With GGA-PBE, we obtain for a 2D sheet of Fe₂PCl (using the Fe₂AsCl cell parameters) a density of states within about 0.2 eV of the Fermi level of 0.549 states/eV per atom, a spin polarisation near the Fermi level of -0.54 % and a largest spin moment on one atom of 2.493 μB.
Calculations on MoReC₂Se₂ in P2/m with r²SCAN+rVV10 yield a density of states within about 0.2 eV of the Fermi level of 0.361 states/eV per atom.
With r²SCAN, we obtain for LaIrGe in I4₁md (ε_[001] = +1.6%, uniaxial) a density of states within about 0.2 eV of the Fermi level of 0.468 states/eV per atom, an energy relative to the unstrained cell of 2.514 meV/atom and a uniaxial stress, positive in tension of 1.657 GPa.
With rev-vdW-DF2, we obtain for WNbS₄ in P-6m2 a density of states within about 0.2 eV of the Fermi level of 0.449 states/eV per atom.